First-principles data

single interstitial Rh atom in a-GeS₂, charge state -1, averaged over the lowest-energy site in each cell by r2SCAN (remark: this method missed its lab check; a learned potential made the glass; the guest binds to a flaw of the glass in some cells) → minimum interatomic distance to Rh 2.33 Å